Simulation summary

r2SCAN ΔSCF on r2SCAN+rVV10 geometries run on amorphous HfO2 with 6.7 OH per nm², F atom (bonded to W; accepting an H bond from O; one of 4 alike) of intact adsorbed WF6, coverage 0.84 per nm² (remark: not checked against measurements; one small patch, and a learned potential made the glass; partly dissociated, with a bond stretched by over 18%; a bond of the surface opens) finished: F 1s binding energy shift relative to F bonded to W in gas-phase WF6 = -3.74 eV, F 1s initial-state shift vs. W-bound F in WF6(g) = -2.65 eV, final-state component ΔE_final of the F 1s shift from F bonded to W in WF6 gas = -1.09 eV
HSE06 ΔSCF on r2SCAN+rVV10 geometries run on hydroxyl-covered (0001) face of alpha-Al2O3 bearing 15.3 bridged OH groups per square nanometre, F atom (in F4P; bonded to P; F-P 1.59 Å; one of 2 alike) of reacted PF5 (split into F4HOP (with OH from the slab, with no bond to the surface) and F (on Al)), at a coverage of 0.73/nm² (remark: not checked against measurements; other products may be lower) finished: F 1s binding energy shift relative to the average over inequivalent F atoms bonded to P in gas-phase PF5 = -3.34 eV
r2SCAN ΔSCF on r2SCAN+rVV10 geometries run on α-cristobalite SiO2(101) with 4.9 Q³ silanols/nm², F atom (bonded to W; accepting an H bond from O; one of 4 alike) of intact adsorbed WOF4, at a coverage of 0.61/nm² (remark: not checked against measurements) finished: F 1s binding energy shift relative to F bonded to W in gas-phase WOF4 = -1.21 eV, F 1s initial-state shift vs. W-bound F in WOF4(g) = -0.42 eV, final-state component ΔE_final of the F 1s shift from F bonded to W in WOF4 gas = -0.79 eV
PBEsol ΔSCF on r2SCAN+rVV10 geometries run on β-Si3N4 (0001) with surface densities of 6.0 nm⁻² for NH2 and 6.0 nm⁻² for NH, F atom (in F5H5HfN3W; bonded to W; accepting an H bond from N; one of 3 alike) of the adsorbed product of the step Hf-N-H* + WF6 → Hf-N-WF5* + HF (earlier: HfCl4 binds at N-H and loses Cl as HCl, then NH3 replaces the grafted group's Cl with NH2, releasing HCl (three times)), at a coverage of 0.67/nm² (remark: not checked against measurements; the product may have lower forms) finished: F 1s binding energy shift relative to F bonded to W in gas-phase WF6 = -4.27 eV
RPBE ΔSCF on r2SCAN+rVV10 geometries run on adsorbate-free Mo(110), F atom (bonded to Mo, and to Mo of the surface; F-Mo 2.14 Å, F-surface Mo 2.03 Å; one of 2 alike) of intact adsorbed MoF6, at a coverage of 0.89/nm² (remark: not checked against measurements; at best metastable, as a reacted form is lower) finished: F 1s binding energy shift relative to F bonded to Mo in gas-phase MoF6 (work function of the adsorbate-free surface added) = -4.21 eV
r2SCAN ΔSCF on r2SCAN+rVV10 geometries run on pristine RuAl(110), F atom (bonded to Ti) of intact adsorbed TiF4, at a coverage of 1.00/nm² (remark: not checked against measurements) finished: F 1s binding energy shift relative to F bonded to Ti in gas-phase TiF4 (work function of the adsorbate-free surface added) = -4.14 eV, F 1s BE shift, initial-state part (adsorbate-free surface WF added, reference: F bonded to Ti in gas-phase TiF4) = -1.55 eV, electronic relaxation part of the work-function-corrected fluorine 1s XPS shift vs. F attached to Ti in TiF4 vapour (Φ of the adsorbate-free surface added) = -2.59 eV
r2SCAN ΔSCF on r2SCAN+rVV10 geometries run on Ru(0001) surface with a 1/4 ML p(2×2) oxygen adlayer in hcp hollow sites, F atom (bonded to Ru of the surface) of intact adsorbed ClF3, at a coverage of 0.99/nm² (remark: not checked against measurements; partly dissociated, with a bond stretched by over 18%; at best metastable, as a reacted form is lower) finished: ΔE_B(F 1s) vs. ClF3(g) (F bound to Cl, 1.71 Å from its heavy neighbor) after adding the work function Φ of the adsorbate-free surface = -4.53 eV, initial-state part of the F 1s shift (relative to F bonded to Cl in gaseous ClF3, 1.71 Å from its heavy neighbour, after adding the adsorbate-free surface's work function) = -1.04 eV, final-state (screening) part of the F 1s shift (relative to F bonded to Cl in gaseous ClF3, 1.71 Å from its heavy neighbour, after adding the adsorbate-free surface's work function) = -3.49 eV
HSE06 ΔSCF on r2SCAN geometries run on diamond cubic Si, complex formed by a substitutional Te dopant and a F interstitial defect (Te_Si–F_i), charge +1, atom: F with 1 Si at 1.71 Å, part of the defect (remark: such values missed their lab check, which had only other elements; one k-point can split like atoms by about 0.3 eV) finished: ΔE_B(F 1s) relative to F_i (q = +1) = -2.86 eV
PBEsol ΔSCF on r2SCAN+rVV10 geometries run on bare (-111) surface of monoclinic ZrO2, F atom (bonded to Zr of the surface) of reacted ClF3 (split into ClF (on O and Zr) and 2 × F (on Zr)), at a coverage of 0.75/nm² (remark: not checked against measurements; other products may be lower) finished: F 1s binding energy shift relative to the average over inequivalent F atoms bonded to Cl in gas-phase ClF3 = -4.42 eV
r2SCAN ΔSCF on r2SCAN+rVV10 geometries run on amorphous InGaZnO4 with 6.9 OH per nm², F atom (bonded to Zn and Ga of the surface) of reacted NF3 (split into FNO (with O from the slab, with no bond to the surface), F (on Ga and Zn) and F (on Ga)), coverage 0.86 per nm² (remark: not checked against measurements; one small patch, and a learned potential made the glass; the surface is metastable, as it has a lower form; other products may be lower) finished: F 1s binding energy shift relative to F bonded to N in gas-phase NF3 = -4.92 eV, F 1s initial-state shift vs. N-bound F in NF3(g) = -3.08 eV, final-state component ΔE_final of the F 1s shift from F bonded to N in NF3 gas = -1.84 eV